Task: estimate the GGA-PBE result for In4NAs3 in Cmmm.
Answer: volume 21.1 Å³/atom

Q: What does PET-OMat-S (machine-learned potential) give for Nb2TiPdSi4 in Pm?
A: The formation energy is -0.46 eV/atom.

Q: What does GGA-PBE give for Y2STe2 in P-6m2?
A: The lattice constant a is 4.479 Å, the lattice constant c is 9.837 Å, the density is 4.519 g/cm³ and the mean distance to the nearest neighbour is 2.911 Å.

Q: What does GGA-PBEsol give for LiCl in P63mc (-1.6% isotropic strain within the (0001) plane)?
A: The lowest optical phonon at the zone centre (negative if imaginary) is 69.05 cm⁻¹ and the mean electronic relative permittivity is 2.556.
In the lab, unstrained LiCl (Fm-3m) shows an electronic permittivity of 2.79 (square of refractive index).

Task: estimate the GGA-PBE result for NaAsSSe in R3m.
Answer: lowest optical phonon at the zone centre (negative if imaginary) 47.16 cm⁻¹

Q: What does HSE06@PBE give for GaP in R-3m?
A: The calculated smallest direct gap is 1.865 eV.
As measured, GaP (zincblende, F-43m) has a smallest direct gap of 2.8 eV (0 K).

Q: What does r²SCAN give for GaBNP in P3m1 (at 15 GPa) (remark: without LO-TO splitting)?
A: The highest zone-center phonon is 946 cm-1.

Task: estimate the r²SCAN result for La3CoTiO8 in Cmcm.
Answer: magnetic moment 0.31 μB/atom

Task: estimate the LDA result for Ga8Se5S3 in Cm.
Answer: calculated band gap 1.03 eV

Task: estimate the GGA-PBEsol result for In2AlP2Sb in Imm2 (remark: doubtful: the gap is so narrow that the bands may be inverted).
Answer: electron effective mass 0.05 m_e

Q: What does r²SCAN give for LaYNb2O8 in P2 (+1.5% isotropic strain within the (100) plane) (remark: doubtful: the result may have an error that comes from the set-up or the analysis)?
A: The longest distance from Nb to its first shell of neighbours is 2.299 Å.

Q: What does GGA-PBE give for IrIn6Si2O8 in Fm-3m?
A: The density is 6.800 g/cm³, the mean distance to the nearest neighbour is 1.988 Å, the lattice constant a is 10.13 Å and the mean distance from the Si site to its 4 nearest neighbours is 1.680 Å.

Task: estimate the HSE06@PBE result for MgZnAsF in P3m1.
Answer: calculated smallest direct gap 1.990 eV

Q: What does GGA-PBEsol give for Au2BiScO4 in P-3m1?
A: The volume is 15.6 Å³/atom.

Q: What does MACE-MPA-0 (machine-learned potential) give for BaSrHf2O6 in Fm-3m?
A: The longitudinal speed of sound in a polycrystal is 6.159 km/s, the transverse speed of sound in a polycrystal is 3.569 km/s and the elastic Debye temperature is 483.2 K.

Q: What does MACE-MPA-0 (machine-learned potential) give for CrCoAs2 in Pmc21?
A: The shear modulus (Hill average) is 68.12 GPa, the Young's modulus (Hill average) is 170.2 GPa, the Poisson's ratio (Hill average) is 0.249, the longitudinal speed of sound in a polycrystal is 5.182 km/s, the transverse speed of sound in a polycrystal is 2.995 km/s and the elastic Debye temperature is 408.2 K.